First-principles data

At the HSE06 on r2SCAN+rVV10 geometries level, a sheet of NbOI2-type NbOClI, Cl side up and I side down (PE phase, fixed FE cell) (remark: not checked against measurements) shows a total energy with respect to the polar structure of 59.57 meV per 8-atom cell.
At the HSE06 on r2SCAN geometries level, the 12 Ga atoms in amorphous GaZnO_x (Ga/Zn = 1/5) (undefected host, quenched structure no. 7) (remark: such values missed their lab check; a learned potential made the glass) shows a mean absolute ⁷¹Ga quadrupolar coupling constant C_Q over all sites of 16.0 MHz and a mean absolute ⁷¹Ga quadrupolar coupling constant C_Q over the 11 sites coordinated by 4 O atoms of 16.1 MHz.
According to r2SCAN + one-dimensional multiphonon theory with HSE06 coupling, the P-H pair (P_Si–H_i) in α-quartz silicon(IV) oxide (space group P3_221, trigonal) (N↑ − N↓ equivalent to 1 μB at q = +1 and 0 μB at q = 0, higher-lying local minimum at q = 0) (remark: it has rearranged away from the named sites; one charge is never the lowest (negative U); one vibration describes it poorly; other routes probably dominate; such values missed their lab check badly, and real capture can be far faster) has an electron capture cross-section σn at 300 K via direct multiphonon emission, defect charge q = +1 before capture of 1.1e-23 cm².
At the HSE06 level, an As dangling bond (backed by one As, one Ga and one In) with added SH near the interface of Al2O3 on As-terminated In0.5Ga0.5As(001) (0.9 Å into the In0.5Ga0.5As from interface 1, the upper As-terminated (001) face of In0.5Ga0.5As against Al2O3) (remark: one site in one model; the passivant doesn't stay bonded at the defect; the defect moves or rebonds away from this site; this method missed its lab check) shows an isotropic 75As hyperfine splitting constant of the atom bearing the most spin density, in the -1 charge state of 217.7 MHz.
At the HSE06 level, interstitial H near the interface of Al2O3 on Si(001) (0.1 Å into the Si from interface 1, the upper (001) face of Si against Al2O3, bonded to 1 O at charge +1, bonded to 1 Si at charge -1) (remark: one site in one model) shows a net spin magnetic moment in charge state -1 of 0.00 μ_B, a nearest-neighbor distance of the H atom, to Si, charge state -1 of 1.502 angstrom and an IAO charge on the hydrogen atom (q = -1) of -0.17 e.
According to rev-vdW-DF2, N2H4 adsorbed on Ir(211) precovered with 12.8 F per nm² (1.09 nm² cell) (remark: the layer rearranges into a higher form than its reference, and a lower one may exist) has a shortest N–Ir bond length between adsorbate and surface of 2.15 angstrom, a maximum N–H bond distance in the adsorbate of 1.04 angstrom and a N–N bond length in the adsorbate of 1.47 angstrom.
At the RPBE//rev-vdW-DF2 level, the Langmuir–Hinshelwood step cyclo[CCH(O)CH2CH2CCHCHCH2](a) + O(a) → cyclo[CCH(O)CH2CH2CCHCHCH](a) + OH(a) over Rh(100) (remark: not checked against measurements) shows a reaction energy relative to isolated adsorbed species, without coadsorbate interactions of -0.41 eV.
According to HSE06, Mg-site Co in ordered Mg0.75Cd0.25Te (space group P-43m, cubic) (atomically ordered alloy) (remark: this method missed its lab check) has a highest stable charge state of 0.00 e and a lowest stable defect charge state of -1 e.